First-principles data

HSE06 ΔSCF on r²SCAN+rVV10 geometries gives a surface N atom (bonded to N and 4 Al; 0.9 Å below the adsorbate-free surface's top heavy atom) beside reacted F2 (split into 2 × F (on Al)) on bare AlN(10-10) (coverage 1.08 per nm²) (remark: its lab check passed, but had no case like this; other products may be lower) a core-level N 1s binding energy (from the vacuum level of the adsorbate-free surface, calibrated to one measured line) of 401.98 eV and a core-level N 1s binding-energy shift (relative to the substrate's own line) of 0.86 eV. r²SCAN ΔSCF on r²SCAN+rVV10 geometries predicts that an N atom (in C4H13N2OSn; bonded to 2 C and Sn, and to Hf of the surface) of the adsorbed product of the step O-Sn(NMe2)3* + H2O → O-Sn(NMe2)2(OH)* + HNMe2 (earlier: Sn(NMe2)4 binds at O-H and loses NMe2 as HNMe2) on OH-terminated m-HfO2(-111) (terminal OH: 2.3 nm⁻², bridging OH: 2.3 nm⁻²) (surface coverage 0.76 nm⁻²) (remark: its lab check passed, but had no case like this; the product may have lower forms) has a core-level N 1s binding energy (from the vacuum level of the adsorbate-free surface, calibrated to one measured line) of 403.48 eV. r²SCAN ΔSCF on r²SCAN+rVV10 geometries predicts that an N atom (in C2H6N; bonded to 2 C, and to Si of the surface) of reacted ZrCp(NMe2)3 (split into C9H17FN2Zr (with F from the slab, with no bond to the surface) and C2H6N (on Si)) on α-cristobalite SiO2(101) with 4.9 F per nm² (coverage 0.61 per nm²) (remark: its lab check passed, but had no case like this; other products may be lower) has a core-level N 1s binding energy (from the vacuum level of the adsorbate-free surface, calibrated to one measured line) of 404.55 eV. HSE06 ΔSCF on r²SCAN+rVV10 geometries gives a surface N atom (bonded to 3 Si; 0.4 Å below the adsorbate-free surface's top heavy atom) beside reacted CF4 (split into CF2 (on N) and 2 × F (on Si)) on bare β-Si3N4(0001) (coverage 0.67 per nm²) (remark: its lab check passed, but had no case like this; the surface is metastable, as it has a lower form; other products may be lower) a core-level N 1s binding energy (from the vacuum level of the adsorbate-free surface, calibrated to one measured line) of 403.57 eV and a core-level N 1s binding-energy shift (relative to the substrate's own line) of 0.91 eV.